First-principles data

With r²SCAN, we obtain for VRuRhGa (space group P4mm) an electrons per atom (filled shells, Ga 4s) of 1.0, a band centre from the Fermi level (filled shells, Ga 4s) of -8.07 eV, an electrons per atom (filled shells, Ga 4p) of 2.2 and a band centre from the Fermi level (filled shells, Ga 4p) of -4.49 eV.
Calculations on EuPdIn4 (space group Cmcm) with r²SCAN yield a states at the Fermi level of 0.40 per eV per atom.
Calculations on Cs5InBr6 (space group C2/m) with r2SCAN+rVV10 yield a formation energy of -1.8 eV per atom.
Calculations on LaRh (space group Cmcm) with r²SCAN yield a nearest neighbours (Rh–Rh) of 2.90 Å and a nearest neighbours (La–Rh) of 2.92 Å.
With r2SCAN+rVV10, we obtain for RbK2NaI4 (space group P2/m) a field gradient Vzz (Rb) of -1.12 ×10²¹ V/m², a field gradient's asymmetry (Rb) of 0.33, a quadrupole coupling size (Rb) of 3.62 MHz, a highest NQR line (Rb) of 1.84 MHz, a field gradient Vzz (Na) of 0.089 ×10²¹ V/m² and a field gradient's asymmetry (Na) of 0.22.
Calculations on C5H4INO (space group P21/c) with r2SCAN+rVV10 yield a formation energy of -0.1 eV per atom.
With r²SCAN, we obtain for YbCO3 (space group Pmmn) an energy above hull of 211 meV/atom, a cohesive energy of 5.84 eV/atom, a density of 7.37 g/cm³ and a formation energy with spin-orbit coupling of -2.189 eV/atom.
With r²SCAN, we obtain for Ca8In2Al (space group Immm) a nearest neighbours (Ca–Al) of 3.17 Å, a nearest neighbours (Ca–In) of 3.36 Å and a nearest neighbours (Ca–Ca) of 3.43 Å.
With r²SCAN, we obtain for Sr2Pt3GaSi4 (space group P-4m2) a permittivity at 633 nm (ε1) of -6.3 and a permittivity at 633 nm (ε2) of 12.
With r²SCAN, we obtain for ScRh2In (space group P4/mmm) a field gradient Vzz (Sc) of -0.32 ×10²¹ V/m², a field gradient's asymmetry (Sc) of 0.00, a quadrupole coupling size (Sc) of 1.70 MHz, a highest NQR line (Sc) of 0.364 MHz, a field gradient Vzz (Rh) of -5.66 ×10²¹ V/m² and a field gradient's asymmetry (Rh) of 0.10.
Calculations on RhAl6Si2 (space group P-62m) with r²SCAN yield a formation energy of -0.2 eV per atom.
Calculations on Bi3BO6 (space group Pnma) with r2SCAN + SOC yield a valence spin splitting of 0.00 meV, a valence spin splitting coefficient α of 0.00 eV Å, a conduction spin splitting of 0.00 meV and a conduction spin splitting coefficient α of 0.00 eV Å.